First-principles data

r²SCAN with HSE06 band edges run on 3R-YCuO₂, Dy replacing Y, at the defect's most favorable μ limit finished: defect formation energy at mid-gap = 0.09 eV